Computed values

Q: What does hybrid DFT (HSE06) give for KBa2Be2(BC4O12)(CO3)2 (C2)?
A: The E_form is -2.04 eV per atom.

Task: estimate the DFT (r2SCAN) result for LiV2S4 (P-3m1) (no spin).
Answer: E_form -1.12 eV per atom

Task: estimate the r2SCAN+D4 result for CdSb4Se4 (P-3m1).
Answer: E_form -0.29 eV per atom

Q: What does DFT (r2SCAN) give for PaP (Fm-3m)?
A: The E_form is -1.46 eV per atom.

Task: estimate the r2SCAN+rVV10 result for VNi3P3 (P63/mcm).
Answer: E_form -0.43 eV per atom

Q: What does DFT (r2SCAN) give for ZrRu2O5 (Cmcm)?
A: The E_form is -1.79 eV per atom.

Task: estimate the DFT (r2SCAN) result for BaAl2O3(TeO3) (P-1).
Answer: E_form -2.64 eV per atom

Task: estimate the DFT (r2SCAN) result for BaMg2In2N4 (C2/m).
Answer: E_form -0.58 eV per atom

Q: What does DFT (r2SCAN) give for La3Th3PaO13 (R3)?
A: The E_form is -4.00 eV per atom.

Q: What does DFT (r2SCAN) give for K2O (P4/nmm)?
A: The E_form is -1.10 eV per atom.
Experiment gives K2O (Fm-3m) a formation enthalpy of -361.5 kJ/mol (298 K).

Task: estimate the r2SCAN+rVV10 result for ZrCoNi2P (Pmmn).
Answer: E_form -0.73 eV per atom

Task: estimate the DFT (r2SCAN) result for LuGaO (R-3).
Answer: E_form -2.29 eV per atom